DFT results

* MnGaB (Cmmm), (110) surface, 11.1 Å film: r²SCAN (remark: doubtful: the reference from which the result counts may be unsound) surface energy per unit area 1.71 J/m^2
* Sn$_{7}$Ru$_{3}$ (Im-3m, No. 229), $\mathrm{Cd_{Ru}}$ defect, 1 in every 12 substituted: r²SCAN unit-cell edge length a 9.456 Å, average distance from the dopant site to its 9 nearest neighbors 2.980 Å, per-atom volume change ΔV/V$_{0}$ 1.625 %
* Co$_{4}$SrGe$_{6}$ (I-42m, No. 121): r²SCAN near-Fermi-level density of states (DOS, window half-width ≈ 0.4 eV) 0.393 states/eV per atom
* Mg4In4Sn (I4/mmm), (001) surface, 4.4 Å film: HSEsol (remark: doubtful) work function Φ 3.77 eV
* RbCdIrCl6 (P312), (11-20) surface, 13.0 Å film: TASK CBM depth below vacuum 4.78 eV
* Nb$_{5}$Se$_{4}$ (I4/m, No. 87), $\mathrm{Pt_{Nb}}$ defect (12-fold site), x_Pt = 20%: MS0 near-Fermi-level density of states (DOS, window half-width ≈ 0.4 eV) 0.526 states/eV per atom
* Ir2Ni10CuAu3 (Pmmm): GGA-PBEsol theoretical bandgap energy 0.00 eV
* Mg2Pt3Al (Cmmm), (010) surface, 12.3 Å film: GGA-PBEsol work function Φ 4.58 eV
* CsIBr (Cm, No. 8): CAM-B3LYP (remark: doubtful: the step to a band edge, which was taken from another method's bands, may not hold here) theoretical bandgap energy 5.39 eV
* Cu$_{6}$Ag (I4/mmm, No. 139), $\mathrm{Zn_{Ag}}$ defect, 1 in every 5 substituted: r²SCAN near-Fermi-level density of states (DOS, window half-width ≈ 0.4 eV) 0.279 states/eV per atom
* RuB (P-6m2): LDA near-Fermi-level density of states (DOS, window half-width ≈ 0.4 eV) 0.306 states/eV per atom
* Zn$_{7}$MgS$_{5}$Se$_{3}$ (Cm, No. 8), $\mathrm{As_{S}}$ defect (site 3 of 5), 1 in every 10 substituted: LDA (remark: doubtful) theoretical widest gap in the density of states around E$_{F}$ 0.928 eV
* Ti$_{2}$SiSb$_{3}$ (P-4m2, No. 115), $\mathrm{Cd_{Sb}}$ defect (9-fold site), 1 in every 12 substituted: LDA (remark: doubtful: it includes the strain energy of another functional's geometry) substitution energy 1.25 eV
* NiPd$_{2}$Co$_{2}$ (R3m, No. 160): GGA-PBEsol elastic modulus C$_{13}$ 133.6 GPa, elastic modulus C$_{33}$ 378.7 GPa, elastic modulus C$_{44}$ 72.69 GPa, largest on-site spin moment 1.831 μ_B, Poisson's ratio (Voigt–Reuss–Hill average) 0.315, polycrystalline P-wave velocity 5.696 km s⁻¹
* AgPd$_{2}$Ca$_{3}$ (P4/mmm, No. 123): N12 near-Fermi-level density of states (DOS, window half-width ≈ 0.4 eV) 0.424 states/eV per atom
* BaPdAg2 (R-3m), (11-20) surface, 9.3 Å film: TM work function Φ 3.39 eV
* Ni$_{2}$Co$_{7}$Hf$_{3}$ (C2/m, No. 12), neutral $\mathrm{Co_{Hf}}$ defect (20-fold site), supercell size: 36 atoms: r²SCAN near-Fermi-level density of states (DOS, window half-width ≈ 0.4 eV) 0.882 states/eV per atom, spin polarisation near the Fermi level -46.41 %, net magnetic moment of the simulation cell (spin only) 29.02 μ_B, largest on-site spin moment 1.998 μ_B
* Sn$_{4}$InAg$_{15}$ (P4/mmm, No. 123), neutral $\mathrm{Sn_{Ag}}$ defect (site 1 of 6), 40-site supercell, all Δμ = 0 relative to the elemental phases: r²SCAN (remark: doubtful) E$_{f}$ 0.48 eV
* GaPd$_{2}$Pt$_{3}$ (C2/m, No. 12), (0 1 0) facet, 12.5 Å thin film: GGA-PBEsol work function Φ 5.06 eV
* Mg8Cd8S4AsTe11 (C2): r²SCAN+D3(BJ)-ATM largest on-site spin moment 0.421 μ_B
* Ga$_{3}$PdIr$_{2}$ (P4/mmm, No. 123), (1 0 1) facet, 8.4 Å thin film: r²SCAN surface energy per unit area 1.78 J/m^2
* AlInNSb (P3m1, No. 156): PET-OMAD-S (machine-learned potential) lowest q = 0 optical phonon frequency ν$_{opt}$ (minus sign if imaginary) 56.26 cm⁻¹
* ScTiPd2 (P4/mmm), (110) surface, 4.5 Å film: HSE (remark: doubtful: it includes the strain energy of another functional's geometry) surface energy per unit area 1.36 J/m^2
* Sn$_{2}$Ru$_{2}$Mg (P4/mbm, No. 127): GGA-PBEsol (remark: without LO-TO splitting) maximum zone-center phonon frequency (no LO-TO splitting) 259 cm⁻¹